Formula & Symmetry & Functional & Compression modulus [GPa] \\
\hline
pentacopper silicide & C2/m & DFT (r2SCAN) & 163 \\
Hf2Ti2Nb2CdB10O2 & P-6m2 & DFT (r2SCAN) & 162 \\
Cr$_{6}$LaLu$_{3}$O$_{24}$ & P$\bar{1}$ & DFT (r2SCAN) & 71 \\
CsO$_{5}$Sc$_{3}$ & Pnma & DFT (r2SCAN) & 103 \\
Al$_{33}$Co$_{14}$Ti$_{12}$ & P4/mmm & DFT (r2SCAN) & 148 \\
Mg6Pd5HfBr36 & P321 & DFT (r2SCAN) & 12 \\
C$_{3}$Mo$_{2}$Tc$_{2}$ & P$\bar{6}$m2 & DFT (r2SCAN) & 359 \\
O$_{11}$V$_{2}$W$_{2}$ & Amm2 & DFT (r2SCAN) & 41 \\
Mg$_{3}$Pd$_{20}$Si$_{6}$ & I4/mmm & DFT (r2SCAN) & 145 \\
Ta3NbSn & P4/nmm & DFT (r2SCAN) & 165 \\
CsTh2Te3 & P63/mmc & DFT (r2SCAN) & 34 \\
Co$_{3}$Ni$_{3}$Ti$_{2}$ & P$\bar{6}$m2 & DFT (r2SCAN) & 192 \\